Relaxed structures from a DFT study of Ba on Al's site in ScAl7N8 (Cm)

They can include metastable forms and reference structures, such as a clean host or a free molecule. Learned potentials proposed many of the starting structures, and made any amorphous part.

A periodic cell (Al27BaN32Sc4, net moment 1 μB), relaxed in DD-RSH-CAM with forces of up to 0.15 eV/Å left:
64
Lattice="-5.0116 6.3218 5.4805 5.0116 6.3218 -5.4805 -5.0257 6.3218 -5.484" pbc="T T T"
Al 0.185 11.006 -8.233
N -0.644 9.53 -7.407
Ba -2.407 12.541 -7.41
Al -2.514 9.352 -7.308
Al 0.025 6.329 -5.464
Sc 4.982 6.332 -5.468
N -3.043 9.518 -5.485
Sc -0.001 9.515 -5.47
N 2.057 9.555 -5.537
N -3.043 15.791 -5.486
N 1.988 6.325 -5.432
Al -4.994 9.487 -5.449
Al -4.983 15.809 -5.45
N -3.171 12.647 -5.112
N -0.617 7.821 -4.567
Al -2.461 7.9 -4.588
Al 2.533 8.018 -4.59
N -5.61 7.994 -4.474
N -5.608 10.929 -4.461
N -0.589 11.18 -4.484
Al -2.511 14.205 -4.456
N -5.619 14.376 -4.457
N -5.617 17.307 -4.461
Al -2.5 11.097 -4.436
N 1.704 4.282 -3.014
N 1.756 8.249 -2.946
N -2.952 4.672 -2.798
Al -0.184 4.711 -2.786
Al -0.058 7.949 -2.783
Al -4.852 7.969 -2.756
N -2.976 7.985 -2.792
Al -4.991 11.042 -2.72
Al 0.023 11.101 -2.716
Al -4.986 14.261 -2.722
N -3.095 11.035 -2.641
N -3.095 14.266 -2.65
N -0.59 6.326 -1.969
Al -2.66 6.333 -1.852
N -5.659 9.457 -1.943
Al -7.563 9.552 -1.886
N -0.653 12.648 -1.914
N -0.545 3.122 -1.806
Al -2.423 3.155 -1.821
N -4.92 6.326 -1.798
Al -2.417 9.489 -1.83
N -0.546 9.528 -1.792
Al -7.456 12.644 -1.823
N -5.543 12.656 -1.828
Al -2.53 12.653 -1.829
N -2.982 9.415 -0.052
Sc -0.138 6.331 0.049
Sc -5.051 9.443 -0.017
N -8.006 12.654 -0.017
Al -4.823 6.323 0.092
N -2.887 6.328 0.088
Al -2.458 10.971 0.795
Al -7.481 11.075 0.869
N -5.629 11.145 0.9
Al -2.437 4.715 0.981
N -5.609 7.788 0.99
Al -2.444 7.935 0.976
N -3.084 4.823 2.767
N -3.095 7.841 2.762
Al -5.004 7.865 2.754

A periodic cell (Al27BaN32Sc4, charge -1), relaxed in DD-RSH-CAM:
64
Lattice="-5.0116 6.3218 5.4805 5.0116 6.3218 -5.4805 -5.0257 6.3218 -5.484" pbc="T T T"
Al 0.175 10.998 -8.24
Al -2.558 9.421 -7.372
N -0.648 9.523 -7.412
Ba -2.354 12.645 -7.319
Al 0.029 6.323 -5.471
Sc 4.962 6.323 -5.473
Al -4.995 9.48 -5.454
N -3.048 9.511 -5.49
Sc -0.015 9.511 -5.482
N 2.046 9.557 -5.547
Al -4.995 15.809 -5.454
N -3.048 15.778 -5.49
N 1.987 6.323 -5.447
N -3.22 12.645 -5.047
N -0.624 7.815 -4.584
Al -2.466 7.898 -4.608
Al 2.518 8.008 -4.599
N -5.615 7.987 -4.47
N -5.619 10.913 -4.457
N -0.596 11.182 -4.497
N -5.618 14.376 -4.457
N -5.615 17.302 -4.47
Al -2.519 11.087 -4.44
Al -2.519 14.202 -4.44
N 1.735 4.382 -2.971
N 1.735 8.264 -2.971
N -2.966 4.654 -2.81
Al -0.065 4.708 -2.796
Al -0.065 7.937 -2.796
Al -4.837 7.969 -2.76
N -2.966 7.991 -2.81
Al -4.99 11.03 -2.721
Al 0.021 11.096 -2.725
Al -4.99 14.259 -2.721
N -3.095 11.022 -2.64
N -3.095 14.267 -2.641
N -0.613 6.323 -1.974
Al -2.662 6.323 -1.869
N -5.66 9.444 -1.931
Al -7.57 9.546 -1.891
N -0.654 12.645 -1.927
N -0.545 3.117 -1.801
Al -2.413 3.162 -1.827
N -4.854 6.323 -1.798
Al -2.413 9.484 -1.827
N -0.545 9.528 -1.801
Al -7.459 12.644 -1.821
N -5.544 12.644 -1.836
Al -2.533 12.644 -1.83
N -2.966 9.41 -0.067
Sc -0.168 6.323 0.046
Sc -5.027 9.456 -0.001
N -8.023 12.644 -0.019
Al -4.796 6.323 0.096
N -2.869 6.323 0.099
Al -2.493 10.959 0.882
Al -7.477 11.069 0.873
N -5.635 11.151 0.896
Al -2.443 4.7 0.985
N -5.608 7.785 0.984
Al -2.443 7.945 0.985
N -3.086 4.82 2.769
N -3.086 7.825 2.769
Al -4.99 7.871 2.756

A periodic cell (Al27BaN32Sc4, net moment 1 μB), relaxed in DD-RSH-CAM:
64
Lattice="-5.0116 6.3218 5.4805 5.0116 6.3218 -5.4805 -5.0257 6.3218 -5.484" pbc="T T T"
Al 0.159 11 -8.256
Al -2.549 9.428 -7.383
N -0.647 9.519 -7.425
Ba -2.409 12.645 -7.161
Al 0.033 6.323 -5.481
N 1.989 6.323 -5.462
Al -4.997 9.476 -5.468
N -3.044 9.518 -5.499
Sc -0.004 9.503 -5.503
N 2.052 9.541 -5.546
Al -4.997 15.813 -5.468
N -3.044 15.771 -5.499
N -3.243 12.645 -4.909
N -0.616 7.819 -4.59
Al -2.461 7.89 -4.614
Al 2.528 7.986 -4.596
N -5.608 7.988 -4.488
N -5.616 10.918 -4.471
N -0.59 11.184 -4.515
N -5.616 14.372 -4.471
N -5.608 17.301 -4.488
Al -2.473 10.995 -4.408
Al -2.473 14.295 -4.408
N 1.771 4.435 -2.948
N 1.771 8.211 -2.948
N -2.976 4.655 -2.817
Al -0.048 4.708 -2.811
Al -0.048 7.938 -2.811
Al -4.853 7.968 -2.775
N -2.976 7.99 -2.817
Al -5.001 11.031 -2.727
N -3.1 11.029 -2.655
Al 0.026 11.099 -2.731
Al -5.001 14.259 -2.727
N -3.1 14.26 -2.655
N -0.605 6.323 -1.991
Al -2.671 6.323 -1.9
N -5.658 9.449 -1.945
Al -7.561 9.54 -1.902
N -0.651 12.645 -1.941
N -0.539 3.122 -1.82
Al -2.411 3.168 -1.827
N -4.902 6.323 -1.81
Al -2.411 9.477 -1.828
N -0.539 9.524 -1.82
Al -7.457 12.645 -1.832
N -5.544 12.645 -1.848
Al -2.525 12.645 -1.827
N -2.959 9.427 -0.065
Sc -0.32 6.323 0.014
Sc -5.016 9.465 -0.022
N -8.013 12.645 -0.031
Sc -0.039 12.645 -0.006
Al -4.777 6.323 0.08
N -2.841 6.323 0.078
Al -2.484 10.982 0.884
Al -7.472 11.078 0.866
N -5.628 11.149 0.891
Al -2.45 4.679 0.984
N -5.601 7.784 0.966
Al -2.45 7.966 0.984
Al -4.985 7.869 2.749
N -3.086 4.812 2.759
N -3.086 7.834 2.759

A periodic cell (Al27BaN32Sc4, charge +1), relaxed in DD-RSH-CAM:
64
Lattice="-5.0116 6.3218 5.4805 5.0116 6.3218 -5.4805 -5.0257 6.3218 -5.484" pbc="T T T"
Al 0.151 11.012 -8.237
Ba -2.463 12.346 -7.515
N -0.658 9.535 -7.415
Al -2.524 9.31 -7.32
N -0.141 12.71 -7.259
N -2.993 6.344 -5.496
Al 0.022 6.336 -5.454
Sc 4.986 6.343 -5.472
N -3.035 9.517 -5.493
Sc -0.018 9.518 -5.471
N 2.037 9.536 -5.503
N -3.048 15.817 -5.464
N 1.987 6.316 -5.424
Al -4.996 9.499 -5.445
Al -4.985 15.811 -5.449
N -3.077 12.681 -5.206
Al -2.46 7.897 -4.574
Al 2.55 8.001 -4.578
N -0.598 7.83 -4.531
N -5.604 8.006 -4.475
N -5.604 10.96 -4.471
Al -2.478 11.106 -4.458
N -0.584 11.185 -4.487
Al -2.487 14.24 -4.469
N -5.618 14.363 -4.465
N -5.622 17.312 -4.464
N 1.683 4.23 -3.045
N 1.85 8.175 -2.857
Al -0.181 4.676 -2.791
N -3.005 7.946 -2.774
Al -0.012 7.946 -2.761
N -2.989 4.736 -2.747
Al -4.895 8.006 -2.75
N -3.088 11.044 -2.672
Al -4.987 11.062 -2.721
Al 0.026 11.103 -2.718
Al -4.992 14.263 -2.723
N -3.101 14.274 -2.664
N -0.54 6.312 -1.959
N -5.641 9.5 -1.926
Al -2.422 9.483 -1.853
N -0.655 12.645 -1.911
N -0.567 3.126 -1.793
Al -2.447 3.157 -1.799
Al -2.503 6.352 -1.848
N -0.538 9.516 -1.802
Al -7.531 9.553 -1.846
Al -7.451 12.625 -1.819
N -5.539 12.667 -1.819
Al -2.531 12.658 -1.833
N -2.965 9.4 -0.077
N -2.93 6.323 0.037
Sc -5.03 9.474 -0.002
Sc -0.075 6.343 0.054
Al -4.872 6.351 0.109
Al -2.456 10.95 0.768
Al -7.501 11.097 0.886
N -5.652 11.162 0.92
Al -2.445 4.722 0.973
N -5.6 7.823 1.005
Al -2.45 7.918 0.956
N -3.099 7.809 2.746
N -3.082 4.802 2.763
Al -5.01 7.867 2.764

A periodic cell (Al27BaN32Sc4, charge +1), relaxed in DD-RSH-CAM with forces of up to 0.14 eV/Å left:
64
Lattice="-5.0116 6.3218 5.4805 5.0116 6.3218 -5.4805 -5.0257 6.3218 -5.484" pbc="T T T"
Al 0.17 10.948 -8.269
N -0.648 9.523 -7.405
Ba -2.41 12.521 -7.418
Al -2.516 9.335 -7.304
Al 0.018 6.332 -5.46
Sc 4.978 6.334 -5.481
Al -5.001 9.499 -5.457
N -3.047 9.509 -5.478
Sc -0.008 9.506 -5.464
N 2.046 9.553 -5.534
Al -4.986 15.801 -5.459
N -3.046 15.799 -5.476
N 1.982 6.324 -5.434
N -3.137 12.652 -5.121
Al -2.47 7.886 -4.582
Al 2.529 8.013 -4.595
N -0.626 7.82 -4.549
N -5.61 8 -4.487
N -5.617 10.944 -4.466
N -0.592 11.173 -4.483
Al -2.507 14.218 -4.452
N -5.624 14.369 -4.458
N -5.616 17.304 -4.473
Al -2.5 11.09 -4.435
N 1.719 4.284 -3.016
N 1.787 8.227 -2.932
N -2.978 4.727 -2.763
Al -0.155 4.696 -2.791
N -3.003 7.927 -2.759
Al -4.873 8.035 -2.793
Al -0.022 7.965 -2.789
Al -4.996 11.052 -2.721
Al 0.018 11.096 -2.711
Al -4.99 14.25 -2.72
N -3.1 14.276 -2.653
N -3.099 11.022 -2.647
N -0.518 6.323 -1.959
Al -2.443 6.335 -1.86
N -5.664 9.472 -1.94
Al -7.566 9.557 -1.883
N -0.661 12.646 -1.92
N -0.553 3.131 -1.81
Al -2.432 3.16 -1.812
N -5.018 6.339 -1.794
Al -2.428 9.48 -1.825
N -0.554 9.517 -1.797
Al -7.46 12.638 -1.825
N -5.546 12.656 -1.825
Al -2.538 12.652 -1.833
N -2.985 9.416 -0.051
N -2.921 6.328 0.026
Sc -5.053 9.461 -0.016
N -8.014 12.655 -0.02
Sc -0.092 6.336 0.075
Al -4.836 6.327 0.164
Al -2.456 10.975 0.781
Al -7.491 11.087 0.873
N -5.641 11.151 0.916
Al -2.447 4.713 0.97
N -5.606 7.803 0.995
Al -2.448 7.934 0.965
N -3.091 4.823 2.756
N -3.099 7.835 2.752
Al -5.009 7.867 2.762

A periodic cell (Al27BaN32Sc4, charge +3, net moment 4 μB), relaxed in DD-RSH-CAM:
64
Lattice="-5.0116 6.3218 5.4805 5.0116 6.3218 -5.4805 -5.0257 6.3218 -5.484" pbc="T T T"
Al 0.138 10.941 -8.281
N -0.665 9.516 -7.415
Al -2.523 9.345 -7.304
Ba -2.481 12.644 -7.286
N -0.06 12.644 -7.283
Al 0.002 6.322 -5.466
Al -5.009 9.49 -5.46
N -3.055 9.507 -5.477
Sc -0.029 9.502 -5.49
N 2.028 9.527 -5.513
Al -5.009 15.797 -5.46
N -3.055 15.781 -5.477
N 1.97 6.322 -5.44
N -3.187 12.644 -4.994
Al 2.561 7.969 -4.683
N -0.632 7.821 -4.555
Al -2.483 7.873 -4.594
N -5.616 7.985 -4.489
N -5.631 10.926 -4.459
N -0.604 11.174 -4.501
N -5.631 14.361 -4.459
N -5.616 17.302 -4.489
Al -2.476 10.991 -4.402
Al -2.476 14.297 -4.402
N 1.747 4.369 -2.967
N 1.747 8.274 -2.967
N -3.003 4.721 -2.757
Al -0.153 4.693 -2.789
N -3.003 7.922 -2.757
Al -4.874 8.024 -2.8
Al -0.153 7.95 -2.789
Al -5.014 11.042 -2.715
N -3.118 11.022 -2.655
Al -0.006 11.101 -2.717
Al -5.014 14.245 -2.715
N -3.118 14.265 -2.655
N -0.525 6.322 -1.959
Al -2.484 6.322 -1.871
N -5.676 9.449 -1.935
N -0.673 12.644 -1.926
N -0.562 3.133 -1.812
Al -2.444 3.163 -1.808
Al -2.444 9.48 -1.808
N -0.562 9.511 -1.812
Al -7.535 9.621 -1.824
Al -7.468 12.644 -1.834
N -5.559 12.644 -1.83
Al -2.543 12.644 -1.834
N -2.89 6.322 0.031
N -2.983 9.438 -0.032
Sc -5.04 9.463 -0.01
N -8.005 12.644 -0.029
Sc -0.019 12.644 -0.012
Sc -0.261 6.322 0.069
Al -4.813 6.322 0.162
Al -2.45 10.996 0.798
Al -7.495 11.092 0.887
N -5.644 11.144 0.925
Al -2.464 4.686 0.98
N -5.616 7.791 0.979
Al -2.464 7.957 0.98
N -3.114 4.797 2.753
N -3.113 7.846 2.753
Al -5.017 7.864 2.764

A periodic cell (Al27BaN32Sc4, charge +2, net moment 1 μB), relaxed in DD-RSH-CAM with forces of up to 0.11 eV/Å left:
64
Lattice="-5.0116 6.3218 5.4805 5.0116 6.3218 -5.4805 -5.0257 6.3218 -5.484" pbc="T T T"
Al 0.165 10.943 -8.272
Ba -2.427 12.639 -7.451
N -0.653 9.521 -7.414
Al -2.516 9.341 -7.302
N -0.026 12.647 -7.274
Al 0.011 6.322 -5.462
Al -4.99 9.497 -5.454
N -3.042 9.501 -5.475
Sc -0.029 9.512 -5.481
N 2.034 9.544 -5.52
Al -4.99 15.792 -5.454
N -3.044 15.789 -5.474
N 1.979 6.322 -5.43
N -3.117 12.646 -5.157
Al 2.566 7.989 -4.69
N -0.622 7.821 -4.553
Al -2.472 7.882 -4.592
N -5.609 7.988 -4.479
N -5.617 10.932 -4.459
N -0.594 11.169 -4.481
N -5.617 14.358 -4.459
N -5.608 17.302 -4.479
Al -2.499 11.084 -4.442
Al -2.499 14.207 -4.443
N 1.737 4.328 -2.99
N 1.739 8.314 -2.987
N -2.981 4.724 -2.755
Al -0.15 4.693 -2.782
N -2.982 7.921 -2.756
Al -4.849 8.025 -2.791
Al -0.147 7.951 -2.781
Al -4.994 11.044 -2.718
N -3.101 11.02 -2.65
Al 0.004 11.101 -2.714
Al -4.993 14.245 -2.718
N -3.102 14.269 -2.649
N -0.513 6.322 -1.95
N -5.663 9.449 -1.932
N -0.661 12.644 -1.914
N -0.552 3.132 -1.801
Al -2.433 3.157 -1.815
Al -2.455 6.323 -1.848
Al -2.433 9.487 -1.818
N -0.55 9.512 -1.803
Al -7.527 9.624 -1.82
Al -7.458 12.644 -1.831
N -5.548 12.645 -1.826
Al -2.536 12.645 -1.84
N -2.923 6.323 0.029
N -2.975 9.423 -0.041
Sc -5.037 9.456 -0.001
N -7.998 12.645 -0.023
Sc -0.012 12.645 -0.004
Sc -0.087 6.323 0.086
Al -4.841 6.324 0.17
Al -2.444 10.977 0.789
Al -7.484 11.084 0.887
N -5.635 11.145 0.926
Al -2.445 4.713 0.966
N -5.605 7.8 1
Al -2.444 7.932 0.966
N -3.099 4.804 2.752
N -3.099 7.84 2.752
Al -5.009 7.866 2.767
